Calculated properties

| crystal | space group | case | theory | remark | formation energy [eV] |
|---|---|---|---|---|---|
| TaWS3Se | P3m1 | neutral V_Se defect, pure-element reservoirs, 24-atom supercell | r2SCAN | doubtful: it includes the strain energy of another functional's geometry | 3.09 |
| InGaS3 | R32 | neutral Li interstitial, 30-atom cell, from the pure elements | PET-OMat-S+D3(BJ) (machine-learned potential) | - | -1.70 |
| In2AlGaO6 | R3 | neutral V_Al defect, pure-element reservoirs, 40-atom supercell | SevenNet-0 (machine-learned potential) | - | 11.04 |
| Ba2HgZnO4 | P4/mmm | neutral O vacancy (6-fold site), under +2% of biaxial strain in the (001) plane (on the ordered crystal's own axes), 32-atom cell, from the pure elements | MACE-MPA-0 (machine-learned potential) | - | 2.53 |